First-principles data

monoclinic Cd2 K1 Sb1 Se4 in C2, #5
functional: r2SCAN+rVV10
cell volume per atom: 27.8 Å^3/atom

monoclinic Cu2 Hf1 Te4 Tl2 in C2/m, #12
functional: r2SCAN+rVV10
formation energy: -0.48 eV/atom

cubic Cs2 F6 Li1 Y1 in Fm3̄m, #225
functional: DD-r2SCANH with spin-orbit coupling
calculated Eg: 12.55 eV

orthorhombic K1 Na1 O4 Te1 in Pmc2₁, #26
functional: r²SCAN
formation energy: -1.51 eV/atom

Nb2MoAl in P42/mmc
functional: r²SCAN
formation energy: -0.24 eV/atom

orthorhombic Cu1 La2 Se4 Tl1 in Cmcm, #63
functional: r2SCAN+rVV10
calculated Eg: 1.11 eV

orthorhombic H3 Ta1 V1 in Cmme, #67, compare: mixture
functional: PBEsol against the same mixture
formation energy with respect to competing phases (PBEsol): 71 meV per atom

trigonal As1 Cs1 H1 Na1 in P3m1, #156
functional: r2SCAN+rVV10
net magnetic moment μ: 0.00 μ_B/atom